Simulation summary

We ran PET-OMAD-S (machine-learned potential) on K2BiSbF12 in Cmmm (+3% uniaxial deformation along [100], cell otherwise fixed) and found that its E_strain is 1.304 meV per atom and its uniaxial stress (+ tensile, − compressive) is 0.755 GPa.